| Compound | Space group | Method | Position of the reflectivity dip [nm] | Reflectivity at the bottom of the spectral dip [%] |
|---|---|---|---|---|
| Sr2Pd3CuAs4 | P-4m2 | r2SCAN | 450 | 22 |
| NiPtZn2 | Fm-3m | r2SCAN | 610 | 48 |
| Y3Ag2Zn | P4/mmm | r2SCAN | 400 | 32 |
| La2CoInGa | P4/mmm | r2SCAN | 610 | 51 |